DFT results

r2SCAN predicts that orthorhombic MoNi2Rh (Pmmn, No. 59) has an imaginary part of the interband dielectric function at 0.5 eV of 72, an imaginary part of the interband dielectric function at 0.75 eV of 56, an imaginary part of the interband dielectric function at 1 eV of 53, an imaginary part of the interband dielectric function at 1.25 eV of 54, an imaginary part of the interband dielectric function at 1.5 eV of 55 and an imaginary part of the interband dielectric function at 2 eV of 50.

r²SCAN+rVV10 predicts that monoclinic La6P2Se3S (C2/m, No. 12) has an imaginary part of the interband dielectric function at 0.5 eV of 28, an imaginary part of the interband dielectric function at 0.75 eV of 11, an imaginary part of the interband dielectric function at 1 eV of 3.5, an imaginary part of the interband dielectric function at 1.25 eV of 1.8, an imaginary part of the interband dielectric function at 1.5 eV of 1.1 and an imaginary part of the interband dielectric function at 2 eV of 1.2.

r2SCAN predicts that tetragonal V3CrFe2 (P4/mmm, No. 123) has an imaginary part of the interband dielectric function at 3 eV of 27 and an imaginary part of the interband dielectric function at 5 eV of 9.7.

r2SCAN gives Ta4MoCr (P4/mmm) an imaginary part of the interband dielectric function at 0.5 eV of 83, an imaginary part of the interband dielectric function at 0.75 eV of 36, an imaginary part of the interband dielectric function at 1 eV of 28, an imaginary part of the interband dielectric function at 1.25 eV of 25, an imaginary part of the interband dielectric function at 1.5 eV of 22 and an imaginary part of the interband dielectric function at 2 eV of 23.

r2SCAN predicts that monoclinic Sc5PS5 (C2/m, No. 12) has an imaginary part of the interband dielectric function at 3 eV of 4.3 and an imaginary part of the interband dielectric function at 5 eV of 7.1.

r2SCAN gives tetragonal Sr2MgPt4Zn3 (P-4m2, No. 115) an imaginary part of the interband dielectric function at 0.5 eV of 36, an imaginary part of the interband dielectric function at 0.75 eV of 41, an imaginary part of the interband dielectric function at 1 eV of 46, an imaginary part of the interband dielectric function at 1.25 eV of 36, an imaginary part of the interband dielectric function at 1.5 eV of 25 and an imaginary part of the interband dielectric function at 2 eV of 17.

r2SCAN gives tetragonal La2MgRuC (P4/mmm, No. 123) an imaginary part of the interband dielectric function at 3 eV of 9.2 and an imaginary part of the interband dielectric function at 5 eV of 6.1.

r2SCAN predicts that tetragonal LaRuZnGa2 (P4/mmm, No. 123) has an imaginary part of the interband dielectric function at 0.5 eV of 6.5, an imaginary part of the interband dielectric function at 0.75 eV of 11, an imaginary part of the interband dielectric function at 1 eV of 14, an imaginary part of the interband dielectric function at 1.25 eV of 14, an imaginary part of the interband dielectric function at 1.5 eV of 13 and an imaginary part of the interband dielectric function at 2 eV of 13.

r2SCAN predicts that orthorhombic SrSn (Cmcm, No. 63) has an imaginary part of the interband dielectric function at 3 eV of 14 and an imaginary part of the interband dielectric function at 5 eV of 5.5.

r2SCAN gives tetragonal BaRu2Ge2B (P4/mmm, No. 123) an imaginary part of the interband dielectric function at 0.5 eV of 17, an imaginary part of the interband dielectric function at 0.75 eV of 25, an imaginary part of the interband dielectric function at 1 eV of 22, an imaginary part of the interband dielectric function at 1.25 eV of 22, an imaginary part of the interband dielectric function at 1.5 eV of 23 and an imaginary part of the interband dielectric function at 2 eV of 13.

r2SCAN predicts that hexagonal Nb2ZnAl3 (P6_3/mmc, No. 194) has an imaginary part of the interband dielectric function at 0.5 eV of 62, an imaginary part of the interband dielectric function at 0.75 eV of 42, an imaginary part of the interband dielectric function at 1 eV of 24, an imaginary part of the interband dielectric function at 1.25 eV of 22, an imaginary part of the interband dielectric function at 1.5 eV of 23 and an imaginary part of the interband dielectric function at 2 eV of 22.

r2SCAN predicts that tetragonal Zr5Ru4Rh (P4/mmm, No. 123) has an imaginary part of the interband dielectric function at 0.5 eV of 62, an imaginary part of the interband dielectric function at 0.75 eV of 42, an imaginary part of the interband dielectric function at 1 eV of 32, an imaginary part of the interband dielectric function at 1.25 eV of 25, an imaginary part of the interband dielectric function at 1.5 eV of 26 and an imaginary part of the interband dielectric function at 2 eV of 18.

r2SCAN predicts that tetragonal LaNbIr2Al (I-4m2, No. 119) has an imaginary part of the interband dielectric function at 3 eV of 18 and an imaginary part of the interband dielectric function at 5 eV of 12.

r2SCAN gives tetragonal Sc5CuAu4 (P4/mmm, No. 123) an imaginary part of the interband dielectric function at 3 eV of 7.3 and an imaginary part of the interband dielectric function at 5 eV of 8.1.

r2SCAN predicts that monoclinic NbVWMo2 (P2_1/m, No. 11) has an imaginary part of the interband dielectric function at 0.5 eV of 65, an imaginary part of the interband dielectric function at 0.75 eV of 45, an imaginary part of the interband dielectric function at 1 eV of 39, an imaginary part of the interband dielectric function at 1.25 eV of 37, an imaginary part of the interband dielectric function at 1.5 eV of 31 and an imaginary part of the interband dielectric function at 2 eV of 27.

r2SCAN gives MgMoRh6 (P4/mmm) an imaginary part of the interband dielectric function at 0.5 eV of 82, an imaginary part of the interband dielectric function at 0.75 eV of 72, an imaginary part of the interband dielectric function at 1 eV of 75, an imaginary part of the interband dielectric function at 1.25 eV of 64, an imaginary part of the interband dielectric function at 1.5 eV of 53 and an imaginary part of the interband dielectric function at 2 eV of 45.

r2SCAN gives orthorhombic PdAg2Au4 (Cmmm, No. 65) an imaginary part of the interband dielectric function at 3 eV of 6.8 and an imaginary part of the interband dielectric function at 5 eV of 4.6.

r2SCAN predicts that Ti3Au2Ga3 (Immm) has an imaginary part of the interband dielectric function at 3 eV of 17 and an imaginary part of the interband dielectric function at 5 eV of 13.

r2SCAN gives orthorhombic Sc3Ga2Al (Cmmm, No. 65) an imaginary part of the interband dielectric function at 0.5 eV of 13, an imaginary part of the interband dielectric function at 0.75 eV of 16, an imaginary part of the interband dielectric function at 1 eV of 22, an imaginary part of the interband dielectric function at 1.25 eV of 34, an imaginary part of the interband dielectric function at 1.5 eV of 40 and an imaginary part of the interband dielectric function at 2 eV of 28.

r2SCAN gives cubic Li2PtSb (F-43m, No. 216) an imaginary part of the interband dielectric function at 0.5 eV of 18, an imaginary part of the interband dielectric function at 0.75 eV of 16, an imaginary part of the interband dielectric function at 1 eV of 5.5, an imaginary part of the interband dielectric function at 1.25 eV of 2.9, an imaginary part of the interband dielectric function at 1.5 eV of 2.0 and an imaginary part of the interband dielectric function at 2 eV of 1.2.

r2SCAN predicts that La6ScAg5 (Cmmm) has an imaginary part of the interband dielectric function at 0.5 eV of 87, an imaginary part of the interband dielectric function at 0.75 eV of 67, an imaginary part of the interband dielectric function at 1 eV of 42, an imaginary part of the interband dielectric function at 1.25 eV of 28, an imaginary part of the interband dielectric function at 1.5 eV of 19 and an imaginary part of the interband dielectric function at 2 eV of 14.

r2SCAN gives Fe3Rh (Immm) an imaginary part of the interband dielectric function at 0.5 eV of 39, an imaginary part of the interband dielectric function at 0.75 eV of 37, an imaginary part of the interband dielectric function at 1 eV of 33, an imaginary part of the interband dielectric function at 1.25 eV of 29, an imaginary part of the interband dielectric function at 1.5 eV of 25 and an imaginary part of the interband dielectric function at 2 eV of 21.

r2SCAN predicts that Mg3IrGa3 (C2/m) has an imaginary part of the interband dielectric function at 3 eV of 14 and an imaginary part of the interband dielectric function at 5 eV of 5.3.

r2SCAN predicts that tetragonal Zr5Ru4Ir (P4/mmm, No. 123) has an imaginary part of the interband dielectric function at 3 eV of 18 and an imaginary part of the interband dielectric function at 5 eV of 14.

r2SCAN gives CsCl-type HfRu an imaginary part of the interband dielectric function at 3 eV of 17 and an imaginary part of the interband dielectric function at 5 eV of 14.

r2SCAN predicts that PdAu2Al2 (Cmc21) has an imaginary part of the interband dielectric function at 0.5 eV of 90, an imaginary part of the interband dielectric function at 0.75 eV of 43, an imaginary part of the interband dielectric function at 1 eV of 28, an imaginary part of the interband dielectric function at 1.25 eV of 22, an imaginary part of the interband dielectric function at 1.5 eV of 19 and an imaginary part of the interband dielectric function at 2 eV of 17.

r2SCAN predicts that hexagonal Sc4MgC2Te (P-6m2, No. 187) has an imaginary part of the interband dielectric function at 0.5 eV of 48, an imaginary part of the interband dielectric function at 0.75 eV of 50, an imaginary part of the interband dielectric function at 1 eV of 28, an imaginary part of the interband dielectric function at 1.25 eV of 11, an imaginary part of the interband dielectric function at 1.5 eV of 5.7 and an imaginary part of the interband dielectric function at 2 eV of 10.

r2SCAN predicts that cubic Zn4GaAl (F-43m, No. 216) has an imaginary part of the interband dielectric function at 3 eV of 5.0 and an imaginary part of the interband dielectric function at 5 eV of 1.1.

r2SCAN gives tetragonal Mg2Rh5ZnP2 (P4/mbm, No. 127) an imaginary part of the interband dielectric function at 3 eV of 9.6 and an imaginary part of the interband dielectric function at 5 eV of 7.9.

r2SCAN gives monoclinic Zr2CuGe2 (C2/m, No. 12) an imaginary part of the interband dielectric function at 3 eV of 15 and an imaginary part of the interband dielectric function at 5 eV of 12.

r2SCAN gives tetragonal ScRu2Ge2 (I4/mmm, No. 139) an imaginary part of the interband dielectric function at 3 eV of 12 and an imaginary part of the interband dielectric function at 5 eV of 9.6.

r2SCAN predicts that tetragonal Ce2CoIn8 (P4/mmm, No. 123) has an imaginary part of the interband dielectric function at 0.5 eV of 71, an imaginary part of the interband dielectric function at 0.75 eV of 50, an imaginary part of the interband dielectric function at 1 eV of 46, an imaginary part of the interband dielectric function at 1.25 eV of 40, an imaginary part of the interband dielectric function at 1.5 eV of 33 and an imaginary part of the interband dielectric function at 2 eV of 25.